Calculated properties

FrTe3Se (No. 2) by r²SCAN+rVV10 -> per-atom electron population of the occupied Te(5s) states 1.9, mean energy of the filled tellurium 5s states measured from the valence band edge -10.90 eV, per-atom electron population of the occupied Te(5p) states 4.1, mean energy of the filled tellurium 5p states measured from the valence band edge -2.52 eV, per-atom electron population of the occupied Se(4p) states 4.5, mean energy of the filled selenium 4p states measured from the valence band edge -2.39 eV
CsMgPuS3 (Cmcm) by r²SCAN+rVV10 -> EFG V_zz (Cs) 5.08 ×10²¹ V/m², η of the EFG at Cs 0.04, absolute value of eQV_zz/h at the cesium nucleus 0.421 MHz, maximum cesium nuclear quadrupole resonance (NQR) frequency 0.090 MHz, EFG V_zz (Mg) -1.54 ×10²¹ V/m², η of the EFG at Mg 0.48
Ca2MgBi2 (No. 14) by r²SCAN+rVV10 -> stiffness coefficient c11 61.9 GPa, stiffness coefficient c12 28.0 GPa, stiffness coefficient c13 13.4 GPa, stiffness coefficient c22 61.9 GPa, stiffness coefficient c23 22.9 GPa, stiffness coefficient c33 68.7 GPa
Cs2CeSc2Se6 (C2/m) by r²SCAN+rVV10 -> computed minimum vertical gap between the valence and conduction bands 1.06 eV
LaAuZnIn (No. 216) by DFT-r2SCAN -> shortest Au–In distance 3.09 angstrom, shortest La–Au distance 3.09 angstrom, shortest La–Zn distance 3.09 angstrom
MgAlTiS4 (No. 74) by DFT-r2SCAN -> highest spin moment in any atom-centred sphere 0.77 μ_B, splitting between spin-up and spin-down bands averaged over the top 1 eV of filled states 0.003 eV, avg. spin splitting (CBM to CBM + 1 eV) 0.063 eV, energy by which the best altermagnetic configuration is favored over the best non-altermagnetic one 1.4 meV per magnetic atom
Cs2Cu3MnF12 (R-3m) by r²SCAN+U -> per-atom electron population of the occupied F(2p) states 5.7, mean energy of the filled fluorine 2p states measured from the valence band edge -2.92 eV
CaY5As6 (C2/m) by r²SCAN+rVV10 -> g(E_F) 0.22 per eV per atom
C12H12N4O7 (No. 4) by r²SCAN+rVV10 -> energy spacing of the two uppermost valence bands 0.00 eV
NbVIr2Ge2 (Pm) by DFT-r2SCAN -> bulk elastic modulus 204 GPa
Ra3Tc2O8 (No. 166) by DFT-r2SCAN -> volume 18 Å³ per atom
K3TaPo2Se2 (No. 42) by r²SCAN+rVV10 -> EFG V_zz (Se) -2.98 ×10²¹ V/m², η of the EFG at Se 0.63
Mn2AsP (No. 187) by DFT-r2SCAN -> manganese 3d density of states at the Fermi energy per eV per manganese atom 0.51, arsenic 4s density of states at the Fermi energy per eV per arsenic atom 0.028, arsenic 4p density of states at the Fermi energy per eV per arsenic atom 0.36, phosphorus 3p density of states at the Fermi energy per eV per phosphorus atom 0.16
(C2H10N2)(C4H2O4) (No. 2) by r²SCAN with spin–orbit coupling -> valence-band spin-splitting energy 0.00 meV, valence-band linear Rashba/Dresselhaus spin-splitting coefficient 0.00 eV Å, energy separation of the spin-split conduction bands 0.00 meV, conduction-band spin-splitting constant α 0.00 eV Å
B11 ZrAg by DFT-r2SCAN -> mean atoms-in-molecules (AIM) charge on Ag -0.78 e
K2NpGeTe4 (No. 10) by r²SCAN+rVV10 -> average electron effective mass 10.00 m_0